Calculations on Sn₂TeS (P4/mmm, no. 123) with r2SCAN yield a density of 5.734 g/cm³, a mean distance to the nearest neighbour of 3.062 Å, a lattice constant a of 4.330 Å, a lattice constant c of 6.132 Å and a mean distance from the Sn site to its 6 nearest neighbours of 3.063 Å.

Calculations on Sn₃MoS₂Se₆ (P3m1, no. 156) with LDA (VWN) yield a density of states within about 0.4 eV of the Fermi level of 0.428 states/eV per atom.

Calculations on Ge₄S₃Se₅ (C2, no. 5) with LDA yield a volume of 24.2 Å³/atom.

Calculations on RuSi (F-43m) with revPBE yield a volume of 19.1 Å³/atom.